Computed values

According to MACE-MPA-0+D3(BJ) (machine-learned potential), SnSiO4 [P-421m] has a formation energy per atom of -2.3 eV/atom.
According to PBE+D3, orthorhombic Sr3Ca3Au2Hg2 [Amm2, No. 38] (remark: doubtful: it includes the strain energy of another functional's geometry) has a formation energy per atom of -0.5 eV/atom.